DFT results

When a parallel bilayer of BN midway between Ab Bc and Ab Ca stacking (stacking written from the bottom layer up, anion sites capitalized) is calculated with HSE06-D3(BJ) on r2SCAN+rVV10 geometries (remark: not checked against measurements; sensitive to the layer spacing, which this method didn't relax), the energy relative to Ab Bc stacking is 3.53 meV per unit cell.